Calculations on an In atom (neighbours O at 2.03, 2.16, 2.21 and 2.24 Å; nearest metal In at 3.03 Å; 2.46 Å from the defect) at an O vacancy (charge +1; the missing O was bonded to 2 In and 2 Zn; nearest metals In at 2.2 Å, Zn at 2.4 Å, In at 2.5 Å, Zn at 2.6 Å and Ga at 3.7 Å) in amorphous InGaZnO4 of low density (5.24 g/cm³) with r2SCAN (remark: a learned potential made the glass; this form is never the stable one in HSE06) yield a s-orbital spin population in the atom's PAW sphere of 0.058 electrons, a p contribution to the atom's net spin in its projector augmented-wave (PAW) sphere of 0.035 electrons and a d contribution to the atomic spin moment inside the PAW sphere of 0.007 electrons.